Simulation summary

BEEF-vdW on rescaled rev-vdW-DF2 geometries predicts that S in place of one Al atom in the top plane of the Al-terminated NiAl(100) surface (remark: the same calculation in rev-vdW-DF2 missed its lab check on pure metals; the clean slab may be magnetic; metastable, as the impurity lies over 1 eV lower away from the site) has a ΔE for host + H2S(g) → host with S replacing one Al + H2(g) + Al(s) of 0.24 eV. rev-vdW-DF2 gives Pd in place of one N atom 4.3 Å below the TiN(100) surface (remark: this method missed its lab check on pure metals) an E_f(Pd_N) with μ_Pd from bulk Pd and μ_N = E(NH3, g) − 3/2 E(H2) of 6.26 eV. rev-vdW-DF2 gives Ni in place of one Ti atom 4.6 Å below the Si/Ti-terminated C54-TiSi2(131) surface (axes a < b < c) (remark: this method missed its lab check on pure metals) an E_sub (Ni replacing Ti, vs. solid Ti and FM solid Ni) of 1.76 eV. DFT-r2SCAN gives amorphous W64B20N16 with one W atom replaced by Au (mean value over the sites sampled) (remark: not checked against measurements; a learned potential made the glass) an E_sub (vs. bulk Au and bulk W) of 1.78 eV. rev-vdW-DF2 predicts that the Ti5Si3(0001) slab with one Ga atom substituted at the Si site 5.1 Å below its Si/Ti-terminated surface (remark: this method missed its lab check on pure metals) has an E_form(Ga_Si) with respect to GaH3(g) − 3/2 H2(g) and solid Si of -0.65 eV. r2SCAN+rVV10 on rescaled rev-vdW-DF2 geometries gives In_Zr in ZrSi2(021) (Si-terminated, site depth 4.3 Å) (axes c < a < b) (remark: the same calculation in rev-vdW-DF2 missed its lab check on pure metals) an E_form(In_Zr) with respect to InH3(g) − 3/2 H2(g) and solid Zr of 3.16 eV. BEEF-vdW on rescaled rev-vdW-DF2 geometries predicts that Pd in place of one Co atom 2.1 Å below the Al/Co-terminated CoAl(110) surface (remark: the same calculation in rev-vdW-DF2 missed its lab check on pure metals) has an E_f(Pd_Co) vs. solid Pd and FM bulk Co of -0.32 eV and an energy of the impurity at this site relative to the same kind of site 4.1 Å deep (negative means more stable here) of -0.28 eV. rev-vdW-DF2 predicts that Cu(111) with one Cu atom 4.1 Å below the surface replaced by Pd (remark: this method missed its lab check on pure metals) has a substitutional energy of Pd at the Cu site (μ_Pd and μ_Cu from the pure solids) of -0.42 eV. DFT-r2SCAN predicts that amorphous TiB2 with one Ti atom replaced by Ag (mean value over the sites sampled) (remark: not checked against measurements; a learned potential made the glass) has an E_sub (vs. bulk Ag and bulk Ti) of 3.56 eV. rev-vdW-DF2 gives one Nb atom filling a single Si vacancy in the uppermost plane of the Ni/Si-terminated NiSi (010) facet (c > a > b cell setting) (remark: this method missed its lab check on pure metals) a substitutional energy of Nb at the Si site (μ_Nb and μ_Si from the pure solids) of 1.25 eV and an energy of the impurity at this site relative to the same kind of site 5.0 Å deep (negative means more stable here) of -0.69 eV. PBEsol on r2SCAN geometries gives K on Ti's site in amorphous TiN (mean over sites) (remark: not checked against measurements; a learned potential made the glass) an E_sub (vs. bulk K and bulk Ti) of 4.33 eV. rev-vdW-DF2 predicts that Ru(10-11) with one Ru atom 0.3 Å below the surface replaced by I (I shifts off the site during geometry optimization) (remark: this method missed its lab check on pure metals) has a substitution energy of I for Ru (I referenced to gas-phase HI minus ½ H2, Ru to solid Ru) of -1.36 eV and an energy of the impurity at this site relative to the same kind of site 4.4 Å deep (negative means more stable here) of -4.85 eV.